Computed values

HSE06 gives the oxygen–platinum complex ($\mathrm{O_{i}}$–$\mathrm{Pt_{Si}}$) in diamond cubic Si (space group Fd$\bar{3}$m, No. 227) (N↑ − N↓ equivalent to 1 μB at q = +1 and 0 μB at q = 0) a donor level (+1/0) above E$_v$ of 0.08 eV and a donor level (+1/0) below E$_c$ of 1.06 eV.
DD-RSH-CAM predicts that Re on Pb's site in tetragonal PbTiO3 (space group P4mm) (remark: spin-orbit coupling matters here, and is left out; less sure for a partly filled d or f shell; a charge may not be stable) has an acceptor level (0/-1) above E$_v$ of 2.63 eV, an acceptor level (0/-1) below E$_c$ of 1.23 eV, a double acceptor level (-1/-2) above E$_v$ of 2.71 eV and a double acceptor level (-1/-2) below E$_c$ of 1.15 eV.
G₀W₀@r2SCAN + r2SCAN relaxation energies gives palladium incorporated on the aluminum sublattice ($\mathrm{Pd_{Al}}$) in ordered In$_{0.125}$Al$_{0.875}$N (space group Cm, No. 8) (ordered alloy, Wyckoff position 2a, coordinated by 4 N at an average distance of 1.91 Å) (remark: less sure for a partly filled d or f shell; an unsure finite-size correction; the host's gap may be too narrow; not converged with the cell's size; not checked against measurements) a triple acceptor level (-2/-3) above E$_v$ of 4.45 eV.
r²SCAN predicts that the vacancy–silicon complex ($\mathrm{V_{O}}$–$\mathrm{Si_{Hf}}$) in ordered Hf$_{0.5}$Zr$_{0.5}$O$_2$ (space group Pc, No. 7) (at an O site coordinated by 2 Hf and 1 Zr (mean distance 2.11 Å), magnetic moment 1 μB in charge state +1 and 0 μB in charge state 0, metastable configuration in charge state +1) (remark: it has rearranged away from the named sites; one charge is never the lowest (negative U); this method missed its lab check) has a donor level (+1/0) above E$_v$ of 2.01 eV and a donor level (+1/0) below E$_c$ of 2.46 eV.
HSE06 gives titanium atom replacing tungsten in a free-standing 2H-WTe$_2$ monolayer (remark: such values missed their lab check) a donor level (+1/0) above E$_v$ of -0.06 eV, a donor level (+1/0) below E$_c$ of 1.59 eV, a charge-state transition energy E(+1/0) on the absolute vacuum scale of -5.06 eV, an acceptor level (0/-1) above E$_v$ of 0.59 eV, an acceptor level (0/-1) below E$_c$ of 0.93 eV and a charge-state transition energy E(0/-1) on the absolute vacuum scale of -4.40 eV.
HSE06 gives chlorine incorporated on the antimony sublattice ($\mathrm{Cl_{Sb}}$) in ordered Ga$_{0.5}$Al$_{0.5}$Sb (space group P$\bar{4}$m2, No. 115) (atomically ordered alloy) (remark: spin-orbit coupling matters here, and is left out; a charge may not be stable) an acceptor level (0/-1) above E$_v$ of 1.07 eV and an acceptor level (0/-1) below E$_c$ of 0.02 eV.
r2SCAN with HSE06 band edges gives an iron interstitial ($\mathrm{Fe_{i}}$) in tetragonal ZrO$_2$ (remark: a lower state may be missing; less sure for a partly filled d or f shell; a charge may not be stable; the host's gap may be too narrow) an acceptor level (0/-1) above E$_v$ of 5.27 eV, an acceptor level (0/-1) below E$_c$ of 0.44 eV, a double acceptor level (-1/-2) above E$_v$ of 5.41 eV and a double acceptor level (-1/-2) below E$_c$ of 0.30 eV.
r²SCAN gives the lanthanum–carbon complex ($\mathrm{La_{Hf}}$–$\mathrm{C_{O}}$) in baddeleyite-type HfO$_2$ (ground-state structure at each charge state q) (remark: not checked against measurements) an acceptor level (0/-1) above E$_v$ of 2.50 eV, a pressure dependence of the (0/-1) level above E$_V$, d(E$_T$ − E$_V$)/dP of -4 meV/GPa and a ∂(E$_{CBM}$ − ε(0/-1))/∂P of 10 meV/GPa.
rev-vdW-DF2 predicts that an adatom of Ni on free-standing monolayer SnS (puckered) (remark: the same atoms are lower as another defect; an unsure charge correction; such values missed their lab check) has a double donor level (+2/+1) above E$_v$ of -0.05 eV, a double donor level (+2/+1) below E$_c$ of 1.56 eV and a charge-state transition energy E(+2/+1) on the absolute vacuum scale of -4.85 eV.
HISS predicts that the nitrogen–lithium complex ($\mathrm{N_{O}}$–$\mathrm{Li_{Zn}}$) in InGaZnO$_4$ (space group P2/m, No. 10) (ordered cation arrangement, O site bonded to 2 Ga and 2 Zn at 2.03 Å on average, net magnetization 1 μB (q = -1), 0 μB (q = -2)) (remark: the pair isn't bound at some charges; this method missed its lab check) has a double acceptor level (-1/-2) above E$_v$ of 3.60 eV and a double acceptor level (-1/-2) below E$_c$ of 0.44 eV.
HSE06 on r2SCAN geometries predicts that an extra Be atom in organosilicate glass (SiCOH) with CH$_2$ as a quarter of its bridges (lowest-energy site per supercell, averaged over supercells) (remark: not checked against measurements; the glass is a bond-switching model) has a transition level (+2/0) above E$_v$ of 2.73 eV.
DD-r2SCAN gives technetium incorporated on the aluminum sublattice ($\mathrm{Tc_{Al}}$) in wurtzite AlN (N↑ − N↓ equivalent to 2 μB at q = +2 and 1 μB at q = +1) a double donor level (+2/+1) above E$_v$ of 2.38 eV and a double donor level (+2/+1) below E$_c$ of 4.27 eV.
DD-RSH-CAM gives potassium incorporated on the arsenic sublattice ($\mathrm{K_{As}}$) in As$_2$Se$_3$ (space group C2/m, No. 12) (Wyckoff position 4i, 3-fold coordinated by Se, average bond length 2.47 Å) (remark: this method missed its lab check) a transition level (0/-2) above E$_v$ of 0.23 eV and a transition level (0/-2) below E$_c$ of 0.70 eV.
HSE06 predicts that interstitial Ta in alpha-Al2O3 (space group R-3c) (in its lowest form at each charge) (remark: not checked against measurements) has a transition level (+3/+1) above E$_v$ of 5.27 eV, a pressure dependence of the (+3/+1) level above E$_V$, d(E$_T$ − E$_V$)/dP of -10 meV/GPa and a ∂(E$_{CBM}$ − ε(+3/+1))/∂P of 61 meV/GPa.
DD-r2SCAN predicts that carbon incorporated on the oxygen sublattice ($\mathrm{C_{O}}$) in A-type La$_2$O$_3$ (N↑ − N↓ equivalent to 2 μB at q = +2 and 1 μB at q = +1) (remark: one charge is never the lowest (negative U)) has a double donor level (+2/+1) above E$_v$ of 3.51 eV and a double donor level (+2/+1) below E$_c$ of 2.52 eV.
DD-r2SCAN gives the indium–gallium complex ($\mathrm{In_{Ge}}$–$\mathrm{Ga_{Ge}}$) in alpha-Ge (N↑ − N↓ equivalent to 1 μB at q = -1 and 0 μB at q = -2) (remark: the pair isn't bound at some charges) a double acceptor level (-1/-2) above E$_v$ of 0.38 eV and a double acceptor level (-1/-2) below E$_c$ of 0.32 eV.
HSE06 gives iridium incorporated on the aluminum sublattice ($\mathrm{Ir_{Al}}$) in ordered Ga$_{0.125}$Al$_{0.875}$N (space group Cm, No. 8) (chemically ordered alloy, 4b site, 4 N neighbors, mean bond length 1.89 Å) (remark: spin-orbit coupling matters here, and is left out; less sure for a partly filled d or f shell; the host's gap may be too narrow) a double acceptor level (-1/-2) above E$_v$ of 4.38 eV and a double acceptor level (-1/-2) below E$_c$ of 0.85 eV.
r2SCAN+rVV10 with HSE06 band edges predicts that Er on Ge's site in cristobalite-like GeSe2 (space group I-42d) (remark: this method missed its lab check; 4f levels left out) has a transition level (+1/-1) above E$_v$ of 0.54 eV and a transition level (+1/-1) below E$_c$ of 1.84 eV.
HSE06 predicts that iridium incorporated on the magnesium sublattice ($\mathrm{Ir_{Mg}}$) in MgAl$_2$O$_4$ spinel (remark: spin-orbit coupling matters here, and is left out; less sure for a partly filled d or f shell; the host's gap may be too narrow) has a transition level (0/-2) above E$_v$ of 5.60 eV, a transition level (0/-2) below E$_c$ of 1.58 eV, a triple acceptor level (-2/-3) above E$_v$ of 6.43 eV and a triple acceptor level (-2/-3) below E$_c$ of 0.75 eV.
r²SCAN gives N on O's site next to a vacancy of Ga in beta-Ga2O3 (space group C2/m) (on the Ga site with 4 O neighbours at a mean 1.84 Å and the O site with 3 Ga neighbours at a mean 1.87 Å, net spin 1 μB at charge -1 and 0 μB at charge -2, in a metastable form at charge -2) (remark: one charge is never the lowest (negative U); this method missed its lab check) a double acceptor level (-1/-2) above E$_v$ of 2.96 eV and a double acceptor level (-1/-2) below E$_c$ of 0.06 eV.
HSE06 gives Br on O's site in rhombohedral YOF (space group R-3m) (remark: the carriers may be the host's own; a charge may not be stable; the host's gap may be too narrow; this method missed its lab check) an acceptor level (0/-1) above E$_v$ of 5.94 eV and an acceptor level (0/-1) below E$_c$ of 0.70 eV.
HSE06 gives the vacancy–sodium complex ($\mathrm{V_{O}}$–$\mathrm{Na_{Zn}}$) in wurtzite ZnO (N↑ − N↓ equivalent to 0 μB at q = +1 and 1 μB at q = 0) (remark: one charge is never the lowest (negative U)) a donor level (+1/0) above E$_v$ of 2.37 eV and a donor level (+1/0) below E$_c$ of 0.17 eV.
HISS gives the fluorine–lithium complex ($\mathrm{F_{i}}$–$\mathrm{Li_{Ga}}$) in wurtzite GaN (space group P6$_3$mc, No. 186) (N↑ − N↓ equivalent to 0 μB at q = -1 and 1 μB at q = -2) (remark: this method missed its lab check) a double acceptor level (-1/-2) above E$_v$ of 2.46 eV and a double acceptor level (-1/-2) below E$_c$ of 1.60 eV.
r2SCAN with HSE06 band edges gives vanadium incorporated on the aluminum sublattice in rhombohedral LaAlO$_3$ (space group R$\bar{3}$c, No. 167) (remark: less sure for a partly filled d or f shell; r2SCAN misplaces the host's 4f levels; the host's gap may be too narrow; this method missed its lab check) a double donor level (+2/+1) above E$_v$ of 2.15 eV, a double donor level (+2/+1) below E$_c$ of 3.17 eV, a donor level (+1/0) above E$_v$ of 3.03 eV, a donor level (+1/0) below E$_c$ of 2.29 eV, an acceptor level (0/-1) above E$_v$ of 4.22 eV and an acceptor level (0/-1) below E$_c$ of 1.09 eV.